Calculations on the F-decorated V_O near the interface between the (100) face of orthorhombic HfO2 and amorphous SiO2 (in o-HfO2, 0.7 Å away from interface 1) with HSE06 hybrid DFT (remark: one site in one model; not checked against measurements) yield a binding energy (positive if bound) relative to interstitial F 4.6 Å into the orthorhombic HfO2 (Fermi level at the CBM of orthorhombic HfO2) of 1.06 eV.

With r2SCAN-D4/SMD//B3LYP-D4, we obtain for Si–Si bond cleavage in the silicon cluster model SiF3-SiH3 by OH⁻ in the presence of N(CH3)4⁺ in aqueous solution (3 additional explicit water molecules, 1 M preassociated etchant, alternative associative pathway, not the lowest path found) (remark: this method missed its lab check; rough, as a constrained structure stands in for a saddle) a Gibbs free energy barrier at 25 °C (largest rise from the reactants or any preceding minimum) of 72.2 kJ/mol.

With GGA-PBEsol, we obtain for antipolar orthorhombic (Pbca) Hf0.75Zr0.25O2 doped with 3.12 cat.% Sr, charge-compensated by oxygen vacancies on 1.56% of the O sites (stress-free, Hf23Zr8SrO63 SQS supercell, one configuration) (remark: not checked against measurements) an energy relative to the polar orthorhombic Pca2_1 phase of -16.1 meV per formula unit.

Calculations on C on N's site next to P on Si's site in Si2N2O (space group Cmc21) (charge +1, spin 1/2, about C1 symmetry, nucleus: O with 2 Si at 1.62 to 1.63 Å, 2.82 Å from the atom with the most spin) with PBEsol on HSE06 geometries yield a ¹⁷O isotropic hyperfine coupling constant of -3.65 MHz, an anisotropic part b of the ¹⁷O hyperfine interaction (A∥ = a_iso + 2b) of -4.40 MHz, an eQV_zz/h at the ¹⁷O nucleus of -4.95 MHz and a N↑ − N↓ in the atom's Voronoi cell of 0.027 electrons.

Calculations on the gas-phase dissociative electron attachment e⁻ + FeCpEt(CO)2 → FeCp(CO)2 + C2H5⁻ with PBE0-D3(BJ)//ωB97X-D3(BJ) (remark: not checked against measurements) yield a 0 K thermochemical threshold energy of 1.91 eV.

Calculations on one Cl atom on a free-standing graphene sheet with a double-vacancy defect (TS geometry for crossing the membrane) with r2SCAN+rVV10 (remark: bonds of the sheet break open; within the noise) yield a 3rd highest normal-mode wavenumber of the guest with the substrate frozen, imaginary modes negative of -69 cm⁻¹.

Calculations on an In atom (bonded to 6 O; to 5 O without the defect; 2.72 Å from the defect) at an O vacancy (charge 0; the missing O was bonded to 2 In and 1 Zn; nearest metals In at 1.9 Å, Zn at 2.3 Å, Zn at 2.6 Å, In at 2.7 Å and Zn at 3.2 Å) in amorphous In-Ga-Zn oxide (In:Ga:Zn = 2:1:2) with LAK on r2SCAN geometries (remark: such values missed their lab check, which had only other elements; a learned potential made the glass; it may ionize in a larger cell) yield a C_Q(¹¹⁵In) of 297 MHz.

With r2SCAN+rVV10//rev-vdW-DF2, we obtain for Rh(CH2CHCH2)(CO)2 adsorbed on Rh(111) precovered with 6.0 NH per nm² (1.01 nm² cell) (remark: the same calculation in rev-vdW-DF2 missed its lab check on clean surfaces; the layer rearranges into a higher form than its reference, and a lower one may exist; the slab's lower magnetic state isn't used) a surface binding energy of the adsorbate, E_b (negative if bound) of -2.85 eV and a change in adsorption energy relative to the clean surface (positive = weaker binding) of 0.93 eV.

With r2SCAN meta-GGA, we obtain for the (V_P + Si_In) complex in InP (charge +1, Cs symmetry, local vibrational mode: the 2nd highest of 5) a ²⁸Si→³⁰Si isotope shift of the harmonic frequency for the defect's Si atom of -8.1 cm⁻¹.

With r2SCAN meta-GGA, we obtain for the (La_Al + C_Al) complex in sapphire (Al2O3) (charge 0, C1 symmetry, local vibrational mode: the 2nd highest of 3) (remark: its lab check passed, but had no case like this) a harmonic isotopic shift Δν relative to ¹²C on ¹³C labeling of the defect's C atom of -21.6 cm⁻¹.

Calculations on the etch step (*O)3SiF + ClF3(g) → (*O)2SiF2 + *OClF2 (ClF3 breaking the Si-O back bond) on (101)-oriented SiO2 in the alpha-cristobalite phase with 4.9 surface F atoms per nm² (1.63 nm² supercell) with rev-vdW-DF2//r2SCAN+rVV10 (remark: not checked against measurements) yield a reaction energy E_rxn of product formation at the best site located, referenced to infinitely separated reactants of -0.08 eV.

Calculations on an O atom (bonded to 1 In, 1 Ga and 2 Zn; 3.05 Å from the defect) at an O vacancy holding one H (charge +1; as H on metal; the missing O was bonded to 1 In and 2 Zn; nearest metals Zn at 1.9 Å, Zn at 2.0 Å, In at 2.1 Å, In at 3.3 Å and Ga at 3.4 Å) in In-Ga-Zn oxide (amorphous, 3:1:2 metal atomic ratio) with LAK on r2SCAN geometries (remark: such values missed their lab check; a learned potential made the glass; the sign means little, as η is near 1) yield an oxygen-17 quadrupolar coupling C_Q of -1.89 MHz.

Calculations on an Si₂=O• centre in place of the Si₂=N• dangling bond near the interface of Si2N2O on Si(001) (d_int = 3.2 Å (in a-Si2N2O, from interface #2)) with r2SCAN meta-GGA (remark: one site in one model; not checked against measurements) yield a passivation reaction energy (negative if exothermic) exchanging atoms with O2 molecules and N2 molecules at a Fermi level at mid-gap of Si of -4.41 eV.

Calculations on one triplet O2 molecule in a-GeS2 (lowest-energy solute site in one amorphous cell, centred 3.28 Å from the nearest atom of the solute-free host, minimum solute–host separation r(O–Ge) = 3.02 Å) with rev-vdW-DF2 on r2SCAN+rVV10 geometries (remark: not checked against measurements; a learned potential made the glass; the search can miss sites where the gas takes an electron or reacts) yield an incorporation energy E_inc (free-gas reference, negative means bound) of -0.22 eV.

Calculations on an O atom (bonded to 1 Si at 1.61 Å and 1 As at 1.77 Å with an angle of 150°; bonded to the added As; 1.9 Å into the amorphous SiO2 from the interface) at a Si dangling bond (backed by two O and one Si) with As in place of the Si (charge 0; 1.5 Å into the amorphous SiO2 from the interface) in a stack of Si(110)–SiO2 interface with r2SCAN ΔSCF on HSE06 geometries (remark: atoms' shifts narrowly missed their lab check; one small model of the interface) yield a ΔBE(O 1s) vs. the interior mean of defect-free amorphous SiO2 of -1.28 eV.

With PBEsol on HSE06 geometries, we obtain for Al on Ge's site next to a vacancy of O in α-quartz GeO2 (space group P3121) (charge 0, spin 1/2, about C1 symmetry, nucleus: Al with 4 O at 1.69 to 1.97 Å, part of the defect, 4.35 Å from the atom with the most spin) (remark: the isotropic part lacks core polarization) an isotropic component of the aluminum-27 hyperfine interaction of -0.02 MHz and a b(²⁷Al) = (A_∥ − A_iso)/2 of 0.30 MHz.

Calculations on the reactant adduct in the vapor-phase protolysis step Ti(NH2)I3 + NH3 → Ti(NH2)2I2 + HI (spin-zero state) with ωB97X-D3(BJ) yield a d(Ti–I) for the bond broken by the reaction of 2.59 Å, a Ti–I Mayer BO (bond cleaved in the reaction) of 1.10, a d(H–N) for the bond broken by the reaction of 1.02 Å, a H–N Mayer BO (bond cleaved in the reaction) of 0.96, a d(Ti–N) for the bond formed by the reaction of 2.30 Å and a Ti-N MBO (bond formed on reaction) of 0.40.

With r2SCAN with semicore states, we obtain for an O atom (bonded to 4 Zn at 1.88 to 2.05 Å) in Ga-Zn-O in the amorphous phase (Ga:Zn at. ratio 1:5) (melt-quench model no. 5, without defects) (remark: such values missed their lab check; a learned potential made the glass) an oxygen-17 quadrupolar coupling C_Q of 2.72 MHz.

Calculations on C on Si's site near the interface of nitrided SiO2 on the polar faces of 4H-SiC (C-face 4H-SiC(000-1) with nitrided SiO2, site bonded to 4 O in the amorphous SiO2, 1.9 Å from interface 2) with HSE06 hybrid DFT (remark: one site in one model; shallow levels aren't counted; includes a wider rearrangement of the stack; its rebonding leaves an atom further out short of a bond; involves a charge that breaks a bond of the interface's own) yield a stable charge state q at E_F = E_V (4H-SiC) of 2 e and a defect charge state with the Fermi level at the conduction band edge of 4H-SiC of -2 e.

Calculations on Na migration by the interstitial mechanism in MoC (space group P-6m2) with r2SCAN meta-GGA yield a Bader charge of Na in the lowest-energy configuration of 0.66 e, a magnetic moment of the sodium atom in the minimum-energy configuration of 0 μ_B, a relaxation volume in the lowest-energy state of 14.0 Å3, a closest Na-C contact in the lowest-energy structure of 1.92 Å and a closest Na-Mo contact in the lowest-energy structure of 2.31 Å.

With r2SCAN meta-GGA, we obtain for a Ga atom (bonded to 4 O; 3.34 Å from the defect) at an O vacancy holding one H (charge +1; as H on metal; the missing O was bonded to 1 In and 2 Ga; nearest metals Ga at 1.7 Å, Ga at 1.8 Å, In at 2.6 Å, Ga at 3.3 Å and In at 3.7 Å) in In-Ga-O in the amorphous phase (In:Ga at. ratio 1:5) (remark: such values missed their lab check; a learned potential made the glass) a ⁷¹Ga quadrupole coupling constant (C_Q) of -15.3 MHz and a quadrupole asymmetry parameter η of 0.35.

Calculations on a single Au adatom on W(110) under 1.5% of biaxial compression with GGA-PBEsol (remark: the same calculation in r2SCAN+rVV10 missed its lab check on metal adatoms) yield an E_b of the adatom relative to the free atom (negative = bound) of -4.092 eV.

Calculations on a tetragonal BaTiO3(001) thin film (space group P4mm) with platinum (001) top and bottom electrodes shorted together (17 cation planes thick, ending in BaO, fcc Pt strained to fit the film, abrupt single-domain model, with La in place of all the outermost cations at its top interface, polarized away from the top interface, reached by spontaneous reversal from the opposite polarity, planes counted from the interface that the polarization points away from) with r2SCAN+rVV10 (remark: not checked against measurements) yield a LDOS at E_F (cation plane 13) of 2.6e-06 per eV per cation, a LDOS at E_F (cation plane 14) of 0.00066 per eV per cation, a LDOS at E_F (cation plane 15) of 0.00014 per eV per cation, a LDOS at E_F (cation plane 16) of 0.0093 per eV per cation and a LDOS at E_F (cation plane 17) of 0.011 per eV per cation.

With PBEsol + defect scattering theory, we obtain for P on Al's site near Al on Ru's site in RuAl (space group Pm-3m) (remark: not checked against measurements) a dρ_0/dc (c → 0) of 9.41 μΩ cm per at.%.

With RPA@PBEsol//r2SCAN+rVV10, we obtain for the reaction H(surface) + HBr(g) → Br(surface) + H2(g) on (2×1) Ge(100) with H on every dimer atom, one each, after 0.8 nm⁻² of the H is displaced by Br (surface unit cell of 1.28 nm²) (remark: r2SCAN+rVV10 missed its lab check on metals) an avg. reaction energy, zero to current coverage of -0.88 eV.

With HSE06 on r2SCAN geometries, we obtain for a Zn atom (bonded to 4 O; 3.07 Å from the defect) at an O vacancy (charge 0; the missing O was bonded to 2 Ga and 1 Zn; nearest metals Ga at 1.4 Å, Zn at 1.8 Å, Ga at 2.0 Å, Zn at 3.1 Å and Zn at 3.2 Å) in Ga-Zn-O in the amorphous phase (Ga:Zn at. ratio 1:1) (remark: such values missed their lab check; a learned potential made the glass) a ⁶⁷Zn quadrupole coupling constant (C_Q) of 21.5 MHz.

Calculations on Zn_Si in 4H-SiC (h Si site, moment 2 μB for q = 0 and 1 μB for q = -1, metastable structure for q = 0 and -1) with HISS (remark: the spin is unsure) yield a mass-weighted atomic displacement between the relaxed 0 and -1 charge states of 1.13 amu^½ Å and a maximum atomic displacement between charge states 0 and -1 of 0.11 Å.

Calculations on Pb_Zr in zircon (ZrSiO4) with r2SCAN meta-GGA (remark: this charge state isn't settled) yield a shortest Pb–O bond length, q = +1 of 2.12 Å and a Δr(Pb) from the lattice site, q = +1 of 0.08 Å.

Calculations on an ordered monolayer of the thiol C2H6S (R-SH → RS* + ½ H2, R = ethyl) on bare Ir(111) with optB88-vdW on rev-vdW-DF2 geometries (remark: not checked against measurements; a thicker slab probably binds a little more strongly; a small difference, which magnifies errors) yield a ΔE per added molecule (3.93 → 4.49 molecules/nm², ΔE < 0 favorable) of -1.5 eV and a ΔE per added molecule (4.49 → 5.24 molecules/nm², ΔE < 0 favorable) of -1.3 eV.

Calculations on gaseous c-C4F8O (name: octafluorotetrahydrofuran) with binary-encounter-Bethe (BEB) theory on G0W0 levels//ωB97X-D3(BJ) (remark: this method missed its lab check) yield a peak total electron-impact ionisation cross-section of 15.8 Å².

Calculations on gaseous SnCl2(CO) (name: carbonyldichlorotin) with binary-encounter-Bethe (BEB) theory on G0W0 levels//ωB97X-D3(BJ) (remark: not checked against measurements) yield an electron ionization (EI) cross-section peak energy of 66 eV.

Calculations on the gas-phase dissociation SnH2(NMe2)2⁺ → SnH2(NMe2) + NMe2⁺ (rearranged) with ωB97M-V//ωB97X-D3(BJ) (remark: not checked against measurements) yield a dissociation energy at 0 K of 1.00 eV.